| crystal | case | method | remark | favoured charge state with the Fermi level at the valence band edge of monoclinic HfO2 [e] | stable charge state at EF = E_CBM of monoclinic HfO2 [e] |
|---|---|---|---|---|---|
| near-interface V_O, monoclinic HfO2(001) on amorphous SiO2 | d = 2.5 Å from interface 1 into m-HfO2 | HSE | one site in one model; shallow levels aren't counted | 2 | -2 |